Lu1 N6 Sc1 W2 [Pc] / r2SCAN+rVV10 / E_form: -1.2 eV atom⁻¹
Al1 C1 Ru3 [Pm-3m] / DFT (r2SCAN) / solar absorptance α_s (flat surface): 49 % / localized surface plasmon resonance quality factor −ε_1/ε_2 at 450 nm: 0.06 / reflectance R at λ = 450 nm: 59 % / reflectance difference between polarizations at 450 nm: 0 points
Au1 Ba1 Li6 [R-3m] / DFT (r2SCAN) / mean atomic volume: 24 Å³/atom
Hg3 Nb3 O9 Se1 [I-42d] / DFT (r2SCAN) / net magnetic moment μ: 0.0 μB/atom